- 4H-SiC in P63mc, no. 186, defect pair of a C-on-Si antisite and a Si vacancy defect, 4H, charge state -3, S = 1/2, hexagonal and quasi-cubic Si sites, approximately Cs symmetry: PBEsol on HSE06 geometries net spin on all the C atoms 0.93 electrons, net spin on all the Si atoms 0.07 electrons
- quartz (SiO2) in P3221, no. 154, C replacing O, defect charge -1, electron spin 1/2, point symmetry ~C1: r2SCAN on HSE06 geometries net spin on all the C atoms 0.80 electrons, net spin on all the O atoms 0.12 electrons, net spin on all the Si atoms 0.08 electrons
- c-Si, defect pair of Sb at a substitutional site and an interstitial C atom, +2 charge state, S = 1/2, symmetry close to Cs: PBEsol on HSE06 geometries (remark: another electronic state than HSE06's) net spin on all the C atoms 0.13 electrons, net spin on all the Sb atoms 0.00 electrons, net spin on all the Si atoms 0.86 electrons
- beta-Si3N4, defect pair of C replacing N and a N vacancy defect, spin-1/2 complex with charge -1 and roughly Cs symmetry, on one N site with 3 bonds to Si averaging 1.73 Å and another with 3 averaging 1.74 Å: r2SCAN on HSE06 geometries net spin on all the C atoms 0.01 electrons, net spin on all the N atoms 0.29 electrons, net spin on all the Si atoms 0.70 electrons
- monoclinic HfO2 in P21/c, no. 14, defect pair of C replacing O and C replacing O, S = 1/2 center of charge -1 and roughly C1 symmetry, on one O site coordinated by 4 Hf at 2.20 Å on average and another by 3 Hf at 2.08 Å on average: r2SCAN on HSE06 geometries net spin on all the C atoms 0.61 electrons, net spin on all the Hf atoms 0.23 electrons, net spin on all the O atoms 0.16 electrons